## CaMg2TeBr4 (space group P-3m1, No. 164)
r²SCAN+D3 results
ΔEf: -1.73 eV atom⁻¹

## Pa2V3Os (space group R-3m, No. 166)
DFT (r2SCAN) results
ΔEf: -0.14 eV atom⁻¹

## ScOCl (space group R-3m)
r²SCAN+rVV10 results
ΔEf: -3.35 eV atom⁻¹
experimental value: ScOCl (Pmmn): formation enthalpy -957.3 kJ/mol (298 K)

## LaRu2Al2B (space group P4/mmm, No. 123)
r²SCAN+rVV10 results
ΔEf: -0.67 eV atom⁻¹

## BeHI (space group Pna21)
DFT (r2SCAN) results
ΔEf: -0.34 eV atom⁻¹

## Ni2GaAl2Ge (space group P-4m2, No. 115)
DFT (r2SCAN) results
ΔEf: -0.41 eV atom⁻¹

## Pb3(CN2)S2 (space group C2/m, No. 12)
r²SCAN+rVV10 results
ΔEf: -0.22 eV atom⁻¹

## CaAgCl3 (space group R-3c)
r²SCAN+rVV10 results
ΔEf: -1.91 eV atom⁻¹

## Na5AgTe3 (space group I-4m2, No. 119)
r²SCAN+rVV10 results
ΔEf: -0.92 eV atom⁻¹

## MoNiP2 (space group P6_3/mmc, No. 194)
DFT (PBEsol) results
ΔEf: -0.68 eV atom⁻¹

## Nb4CoBe (space group F-43m, No. 216)
DFT (r2SCAN) results
ΔEf: 0.07 eV atom⁻¹

## AgCd2NbF6 (space group P-31m, No. 162)
r²SCAN+rVV10 results
ΔEf: -2.34 eV atom⁻¹

## BaAuSF (space group P4/nmm, No. 129)
r²SCAN+rVV10 results
ΔEf: -2.12 eV atom⁻¹

## Ca3GeN (space group Pm-3m, No. 221)
r²SCAN+rVV10 results
ΔEf: -0.90 eV atom⁻¹

## LaCu2Si2 (space group I4/mmm, No. 139)
DFT (r2SCAN) results
ΔEf: -0.45 eV atom⁻¹

## KTlF2 (space group P4mm, No. 99)
DFT (r2SCAN) results
ΔEf: -2.37 eV atom⁻¹